Simulation summary

chalcopyrite-type NaPN₂ | full matrix elements in PBEsol, on HSE06's bands | full-matrix-element electron mobility: 45 cm² V⁻¹ s⁻¹
LiNdO₂ (No. 14) | full matrix elements in PBEsol, on HSE06's bands | full-matrix-element electron mobility: 16 cm² V⁻¹ s⁻¹
Sc₂O₂S (No. 194) | full matrix elements in PBEsol, on HSE06's bands | full-matrix-element electron mobility: 73 cm² V⁻¹ s⁻¹ | mobility of holes computed using the full matrix elements: 30 cm² V⁻¹ s⁻¹
CaIn₂P₂ (No. 194) | full matrix elements in PBEsol, on HSE06's bands | full-matrix-element electron mobility: 350 cm² V⁻¹ s⁻¹ | mobility of holes computed using the full matrix elements: 330 cm² V⁻¹ s⁻¹
BaCdOTe (No. 186) | full matrix elements in PBEsol, on HSE06's bands | full-matrix-element electron mobility: 190 cm² V⁻¹ s⁻¹ | mobility of holes computed using the full matrix elements: 40 cm² V⁻¹ s⁻¹
1T-GeI₂, carriers: electrons | full matrix elements in PBEsol, on HSE06's bands | full-matrix-element electron mobility: 74 cm² V⁻¹ s⁻¹
Sr₂SnSe₂S₂ (No. 40) | full matrix elements in PBEsol, on HSE06's bands | full-matrix-element electron mobility: 58 cm² V⁻¹ s⁻¹ | mobility of holes computed using the full matrix elements: 7 cm² V⁻¹ s⁻¹
CdGaAlS4 (I-4) | full matrix elements in PBEsol, on HSE06's bands | full-matrix-element electron mobility: 220 cm² V⁻¹ s⁻¹
CsSrBr₃ (No. 62), carriers: electrons | full matrix elements in PBEsol, on HSE06's bands | full-matrix-element electron mobility: 25 cm² V⁻¹ s⁻¹
CsAsCl4 (P21) | full matrix elements in PBEsol, on HSE06's bands | full-matrix-element electron mobility: 2.1 cm² V⁻¹ s⁻¹
Ag₂BeSnS₄ (No. 82), carriers: electrons | full matrix elements in PBEsol, on HSE06's bands | full-matrix-element electron mobility: 380 cm² V⁻¹ s⁻¹
defect chalcopyrite CdAl₂Te₄ (No. 82) | full matrix elements in PBEsol, on HSE06's bands | full-matrix-element electron mobility: 440 cm² V⁻¹ s⁻¹
AcAlO₃ (No. 221) | full matrix elements in PBEsol, on HSE06's bands | full-matrix-element electron mobility: 93 cm² V⁻¹ s⁻¹
Ag₂GaAlSe₄ (No. 82) | full matrix elements in PBEsol, on HSE06's bands | full-matrix-element electron mobility: 780 cm² V⁻¹ s⁻¹
Zn2Al2S5 (C2), carriers: electrons | full matrix elements in PBEsol, on HSE06's bands | full-matrix-element electron mobility: 140 cm² V⁻¹ s⁻¹
Cs3AgSe2 (R-3c) | full matrix elements in PBEsol, on HSE06's bands | full-matrix-element electron mobility: 43 cm² V⁻¹ s⁻¹
AgZn₂InTe₄ (No. 121) | full matrix elements in PBEsol, on HSE06's bands | full-matrix-element electron mobility: 2200 cm² V⁻¹ s⁻¹
MgZnTeSe (No. 160), carriers: electrons | full matrix elements in PBEsol, on HSE06's bands | full-matrix-element electron mobility: 630 cm² V⁻¹ s⁻¹
BaCdO₂ (No. 62) | full matrix elements in PBEsol, on HSE06's bands | full-matrix-element electron mobility: 130 cm² V⁻¹ s⁻¹
InSnO₃ (No. 162) | full matrix elements in PBEsol, on HSE06's bands | full-matrix-element electron mobility: 210 cm² V⁻¹ s⁻¹
Ag₂GaAlS₄ (No. 82) | full matrix elements in PBEsol, on HSE06's bands | full-matrix-element electron mobility: 360 cm² V⁻¹ s⁻¹
Sr₂GeSe₂S₂ (No. 40) | full matrix elements in PBEsol, on HSE06's bands | full-matrix-element electron mobility: 38 cm² V⁻¹ s⁻¹ | mobility of holes computed using the full matrix elements: 9 cm² V⁻¹ s⁻¹
SrZnO₂ (No. 62) | full matrix elements in PBEsol, on HSE06's bands | full-matrix-element electron mobility: 120 cm² V⁻¹ s⁻¹ | mobility of holes computed using the full matrix elements: 4 cm² V⁻¹ s⁻¹
tetragonal BaO₂ | full matrix elements in PBEsol, on HSE06's bands | full-matrix-element electron mobility: 27 cm² V⁻¹ s⁻¹